Calculated properties

According to r2SCAN, monoclinic Gd3O4 (space group P21/c) has a magnetic moment of 0.25 Bohr magnetons per atom.
According to r2SCAN, tetragonal SrV3Si2 (space group P4/mmm) has a magnetic moment of 0.00 Bohr magnetons per atom.
At the r²SCAN+rVV10 level, hexagonal TiNb3Se6 (space group P6322) shows a magnetic moment of 0.00 Bohr magnetons per atom.
At the r2SCAN level, hexagonal TiTa2V2C4As (space group P63/mmc) (remark: the magnetic order is undecided) shows a magnetic moment of 0.00 Bohr magnetons per atom.
According to r2SCAN, rhombohedral NaSbBrF3 (space group R32) has a magnetic moment of 0.00 Bohr magnetons per atom.
At the HSE06+D3 level, PtO(NO3)2 (space group P21/c) shows a magnetic moment of 0.00 Bohr magnetons per atom.
At the r²SCAN+rVV10 level, monoclinic Ni3InP5 (space group P21) shows a magnetic moment of 0.00 Bohr magnetons per atom.
At the r²SCAN+rVV10 level, tetragonal Fe2AuAs (space group P4/mmm) shows a magnetic moment of 0.00 Bohr magnetons per atom.
According to r2SCAN, trigonal ScGe3Te (space group P-3m1) has a magnetic moment of 0.00 Bohr magnetons per atom.
According to r²SCAN+rVV10, MnSe2 (space group Pnnm) has a magnetic moment of 0.00 Bohr magnetons per atom. When MnSe2 (P-3m1) is measured, the saturation moment per atom is 1.3 μB (monolayer, film, approximate, MBE-grown on GaSe-seeded GaAs).
At the r2SCAN level, rhombohedral Al2VO4 (space group R-3m) (remark: the magnetic order is undecided) shows a magnetic moment of 0.00 Bohr magnetons per atom.
At the r²SCANh level, half-Heusler LiMgP (space group F-43m) shows a magnetic moment of 0.00 Bohr magnetons per atom.
At the r2SCAN level, tetragonal SrTa2H7 (space group I41md) shows a magnetic moment of 0.00 Bohr magnetons per atom.
According to r2SCAN, C40 chromium disilicide has a magnetic moment of 0.00 Bohr magnetons per atom.
At the r2SCAN level, rhombohedral Ba3Gd4O9 (space group R32) (remark: the magnetic order is undecided) shows a magnetic moment of 0.00 Bohr magnetons per atom.
According to PBEsol, A15 V3Al (remark: the magnetic order is undecided) has a magnetic moment of 0.15 Bohr magnetons per atom.
According to r²SCAN+rVV10, tetragonal GaBAs2 (space group I-42d) has a magnetic moment of 0.00 Bohr magnetons per atom.
According to r²SCAN+U+rVV10, tetragonal Mg2O(SO4) (space group I41/amd) has a magnetic moment of 0.00 Bohr magnetons per atom.
According to r²SCAN+rVV10, CuGa2RhS5 (space group P21/m) has a magnetic moment of 0.00 Bohr magnetons per atom.
At the r2SCAN level, orthorhombic La3Nb2Ge2 (space group Cmcm) (remark: the magnetic order is undecided) shows a magnetic moment of 0.01 Bohr magnetons per atom.
According to r2SCAN, DyFe4Si2 (space group Pnnm) (remark: 4f moments left out) has a magnetic moment of 1.31 Bohr magnetons per atom.
According to r2SCAN, orthorhombic Ba3ScInSb4 (space group Pmn21) has a magnetic moment of 0.00 Bohr magnetons per atom.
At the r2SCAN level, orthorhombic Sr4Mo4O11 (space group Pba2) (remark: the magnetic order is undecided) shows a magnetic moment of 0.05 Bohr magnetons per atom.
According to r²SCAN+rVV10, trigonal Sn3N2 (tin(II) nitride) (space group P-3m1) has a magnetic moment of 0.00 Bohr magnetons per atom.
According to r2SCAN, AlHf2O3 (space group P1) has a magnetic moment of 0.00 Bohr magnetons per atom.
At the PBEsol level, tetragonal HoVO4 (holmium orthovanadate) (space group I41/a) (remark: 4f moments left out) shows a magnetic moment of 0.00 Bohr magnetons per atom.
At the r2SCAN level, rhombohedral BaCaZr2O6 (space group R3) shows a magnetic moment of 0.00 Bohr magnetons per atom.
At the r²SCAN+rVV10 level, CuCdSi3As5 (space group P1) shows a magnetic moment of 0.00 Bohr magnetons per atom.
According to SCAN, Ba3SiSe5 (space group I4/mcm) has a magnetic moment of 0.00 Bohr magnetons per atom.
At the r²SCAN+rVV10 level, monoclinic HfZrSnO6 (space group P21/c) shows a magnetic moment of 0.00 Bohr magnetons per atom.
At the r2SCAN level, ZrGe3 (space group Pm-3m) shows a magnetic moment of 0.00 Bohr magnetons per atom.
According to r2SCAN, monoclinic SrGa2Ge2O8 (space group P21/c) has a magnetic moment of 0.00 Bohr magnetons per atom.